First-principles data

Q: What does PBE0-D3(BJ)//ωB97X-D3(BJ) give for the gas-phase ion-pair formation e⁻ + AlCl3(CO) → AlCl2(CO)⁺ + Cl⁻ + e⁻ (remark: not checked against measurements)?
A: The Eth (thermochemical, 0 K) is 8.56 eV.